r²SCAN gives a (101)-oriented Ga₄PdSc₅ surface [P4/mmm, tetragonal] (13.0-Å-thick slab) an electron work function of 3.65 eV.
r2SCAN+SOC gives a substitutional P impurity at the As site in Ni₉Hf₂As [P4/mmm, tetragonal] (substituted fraction x = 1/4) a mean density of states in a window of roughly ±0.4 eV centred on EF of 0.443 states/eV per atom.